Calculated properties

- Cs2PaCl6 (P-3m1, No. 164): r²SCAN+rVV10 convex hull distance ΔE_hull 0.0 meV per atom, E_coh per atom 4.24 eV per atom, density 4.08 g/cc, formation energy with SOC -2.433 eV per atom